Simulation summary

[GGA-PBEsol] Ir4Nb (I4/m): bulk modulus K = 342 GPa
[HSE06 hybrid DFT] Ti3Ge (Pm-3n): bulk modulus K = 136 GPa
[r2SCAN meta-GGA] InGaPAs (P2221): bulk modulus K = 70 GPa
[PET-OMat-S (machine-learned potential)] Zn2AuSrGe (I4mm): bulk modulus K = 59 GPa
[GGA-PBEsol] AgSnSr2N (P4/mmm): bulk modulus K = 52 GPa
[HSE06 hybrid DFT] Co2WSi3 (P-4m2): bulk modulus K = 225 GPa
[PET-OMat-S (machine-learned potential)] TaV2Mo5 (I4/mmm): bulk modulus K = 227 GPa
[PET-OMAD-S (machine-learned potential)] CsI (Fm-3m): bulk modulus K = 9 GPa [experiment: CsI (Pm-3m): bulk modulus = 12.6 GPa]
[GGA-PBEsol] Mn3Nb2Ti (P4/mmm): bulk modulus K = 222 GPa
[r2SCAN+rVV10] Hf3Te5Se (R3): bulk modulus K = 28 GPa
[GGA-PBEsol] Co5NiTi (P4/mmm): bulk modulus K = 188 GPa
[SevenNet-0 (machine-learned potential)] BiRb2SbO4 (C2): bulk modulus K = 21 GPa
[PET-OMat-S (machine-learned potential)] GaZnBa (Imm2): bulk modulus K = 23 GPa
[GGA-PBEsol] CaYPt2 (P4/mmm): bulk modulus K = 90 GPa
[MACE-MPA-0 (machine-learned potential)] SnPdSc (F-43m): bulk modulus K = 77 GPa
[SevenNet-l3i5 (machine-learned potential)] Mo4WNb2 (R3m): bulk modulus K = 245 GPa
[GGA-PBEsol] Pb2BiI (R-3m): bulk modulus K = 34 GPa
[SevenNet-0 (machine-learned potential)] Ni2CuAl3 (Imma): bulk modulus K = 116 GPa
[GGA-PBEsol] ZnCdMg2O4 (R3m): bulk modulus K = 160 GPa
[GGA-PBEsol] Li2SrSnTeSe3 (Cm): bulk modulus K = 31 GPa
[HSE06+D3(BJ)] Bi3SbO4F4 (Cm): bulk modulus K = 49 GPa
[GGA-PBEsol] Cu3AsSe3S (R3m): bulk modulus K = 75 GPa
[PET-OMat-S (machine-learned potential)] Cd2BeO3 (Imm2): bulk modulus K = 111 GPa
[HSE06 hybrid DFT] Ti3ZnC (Pm-3m): bulk modulus K = 166 GPa